First-principles data

Within WC, MgZrIrCu (F-43m, cubic) is found to have a lowest zone-center optical phonon frequency (negative if imaginary) of 107.6 cm^-1.
CV2 (P-3m1, trigonal) (+3% uniaxial strain along [0001], other dimensions held) was studied in GFN1-xTB (tight binding), where its lowest zone-center optical phonon frequency (negative if imaginary) equals 144.4 cm^-1.
Ti3Ir (Cmcm, orthorhombic) was studied in PET-OMAD-S (machine-learned potential), where its lowest zone-center optical phonon frequency (negative if imaginary) equals 102.4 cm^-1.
Within rVV10, RuSe2 (C2/m) is found to have a lowest zone-center optical phonon frequency (negative if imaginary) of 97.52 cm^-1.